Computed values

Crystal	Symmetry	Functional	Energy of formation [eV/atom]
trigonal Zr2HfCN2	P3m1	r2SCAN meta-GGA	-1.74